La5Ga2 (Ibam) was studied in r²SCAN, where its real dielectric function ε$_1$(633 nm) equals -8.0 and its imaginary permittivity ε″ at 633 nm equals 27.